Computed values

r2SCAN molecular dynamics predicts that a PKA on the As sublattice of GaInAs₂ (CuAu-ordered zinc blende structure, bonded to 2 Ga and 2 In, 144-atom cell at 0 K, kicked about 3° off [-1-1-1], 2° from pointing at a bonded neighbour, on a line that passes 0.1 Å from the In atom 2.6 Å ahead, one trajectory after a recoil of 11.9 eV) has a residual As vacancy count of 0.00, a residual Ga vacancy count of 0.00, a residual In vacancy count of 1, a total number of atoms left in interstitial, off-lattice or antisite positions of 1, a N_repl (same-species replacements) of 0.00 and a final distance of the primary recoil atom from its original lattice site of 0.4 Å.